Y₂CrAlO₆ (space group P4/mmm) / r²SCAN+rVV10 (remark: not the ground state) / formation energy: -3.3 eV/atom
C₄H₉NO₄Se (space group Pc), under 2 GPa pressure / DFT (r2SCAN) (remark: doubtful) / mean electron effective mass: 2.95 m_e
BeZnGe2N4 (space group Ama2) / hybrid DFT (HSE06) / energy relative to the I-4 order: 70.95 meV/atom
Rh₄Sb₄SeS₃ (space group R3), biaxial ε_∥ = -1.5%, (0001) plane / SCAN+rVV10 / hole mass (harmonic mean over directions): 0.362 m_e
SrFeCr₂O₈ (space group P-3m1), under uniaxial strain of +2% in the [11-20] direction, other dimensions fixed / hybrid DFT (HSE06) / net magnetic moment: 0.3 μB/atom
tetragonal CaTiO3 (space group I4/mcm) / SCAN (remark: doubtful) / mean electron effective mass: 0.87 m_e
ZrNb2Mn3 (space group I4/mmm) / DFT (PBEsol) / volume: 14 Å³/atom
BiVH₆ (space group R-3) / RPA@PBEsol (remark: doubtful: it includes the strain energy of another functional's geometry) / formation energy: 0.5 eV/atom